DFT results

When an unsupported (001) nanosheet comprising 6 cationic layers of orthorhombic Pca21-Hf₀.₅Zr₀.₅O₂ (c is the polar axis, cation planes alternate between Hf and Zr, top and bottom surfaces each have 1 O replaced by 1 × 2 F per cell (26 Å²), face names follow the as-cut polarization) is calculated with PBEsol on r2SCAN+rVV10 geometries (remark: not checked against measurements; the film left that phase as it relaxed, and what it became depends on the search), the excess energy per surface area (mean of both faces, relative to the crystal and free HF and H2O at 0 K) is 0.011 J/m², the energy relative to the bulk monoclinic (P21/c) phase and free HF and H2O at 0 K is 58.8 meV per cation and the vacuum level at the polarization's positive face minus that at its negative face is -0.16 eV. We ran rev-vdW-DF2 on AlH3F adsorbed on Al/Rh-terminated RhAl(110) and found that its shortest bond from adsorbate Al to surface Rh is 2.55 Å, its shortest bond from adsorbate Al to surface Al is 2.78 Å, its shortest bond from adsorbate F to surface Al is 1.91 Å, its shortest bond from adsorbate H to surface Rh is 1.65 Å, its Al-F bond length within the adsorbate is 1.82 Å and its longest Al-H bond length within the adsorbate is 1.96 Å. We ran rev-vdW-DF2 on N(CH₃)₂ transfer from adsorbed Al(N(CH₃)₂) to the Al-terminated Al₃Ta(110) surface leaving an adsorbed Al atom (remark: this method puts whole depositions too far uphill) and found that its reaction energy (each species adsorbed separately) is -0.36 eV. We ran PBEsol on a Cl_Si center in rhodium monosilicide (P2₁3) (remark: not checked against measurements) and found that its formation energy relative to that of Cl's most stable site (extreme Rh-rich limit, where a native defect costs no energy) is 0.00 eV, its formation energy relative to that of Cl's most stable site (extreme Si-rich limit, where a native defect costs no energy) is 1.09 eV and its formation energy relative to that of Cl's most stable site (chemical potentials midway between their two extremes) is 0.00 eV.